First-principles data

When rhombohedral Ca₃N₂ in R3̄c is calculated with r²SCAN, the magnetic moment is 0.00 μB per atom.
When Sm2MgZrO6 in P21/c is calculated with HSE (remark: 4f moments left out), the magnetic moment is 0.00 μB per atom.
We ran r²SCAN on orthorhombic NbSi in Pnma and found that its magnetic moment is 0.00 μB per atom.
When monoclinic BiRh₂Te₃ in Pc is calculated with r²SCAN, the magnetic moment is 0.00 μB per atom.
When cubic Ge₁₅Si₂ in F4̄3m is calculated with HSE, the magnetic moment is 0.00 μB per atom.
We ran HSE06+D3 on hexagonal K₅SbTe in P6₃/mmc and found that its magnetic moment is 0.00 μB per atom.
We ran r²SCAN on rhombohedral Ag₃GaKO₁₂Ta₃ in R3̄ and found that its magnetic moment is 0.10 μB per atom.
We ran r2SCAN+rVV10 on monoclinic Bi₂K₃SbSe₆ in C2/m and found that its magnetic moment is 0.00 μB per atom.
We ran r²SCAN on SiC in P-6m2 and found that its magnetic moment is 0.00 μB per atom.
We ran r²SCAN on Mo6GaSi11 in P21/m and found that its magnetic moment is 0.00 μB per atom.
We ran r2SCAN+rVV10 on Cs2CuTaSe4 in Pmmn and found that its magnetic moment is 0.00 μB per atom.
We ran r²SCAN on Ba5In3HfNb3O18 in C2/m and found that its magnetic moment is 0.00 μB per atom.
We ran HSE on RbCuSc2Zr2F16 in P-1 and found that its magnetic moment is 0.00 μB per atom.
When trigonal Fe₃Si₆Y₂ in P3̄m1 is calculated with r²SCAN, the magnetic moment is 0.00 μB per atom.
When orthorhombic CoK₂O₃ in Cmcm is calculated with r²SCAN, the magnetic moment is 0.00 μB per atom.
When trigonal BaHf₁₄La₆N₂₁ in P3̄ is calculated with r²SCAN, the magnetic moment is 0.00 μB per atom.